Computed values

We ran r2SCAN+rVV10 on a Pca2_1 Hf0.5Zr0.5O2 (111) slab in vacuum (5 cation layers) (slab with 4 additional O per side in a 45 Å² cell forming surface peroxide, c as the polar axis, Hf planes alternating with Zr planes) (remark: not checked against measurements) and found that its mean M–(μ_3-O) bond distance on the face with negative bound charge is 2.08 angstrom, its average Bader charge of 3-fold cation-coordinated oxygen at the negatively polarized surface is -1.30 e, its mean M–(μ_4-O) bond distance on the face with negative bound charge is 2.21 angstrom, its average Bader charge of 4-fold cation-coordinated oxygen at the negatively polarized surface is -1.33 e and its mean Bader charge of peroxide O bound to 2 cations (at the polarization's negative face) is -0.63 e.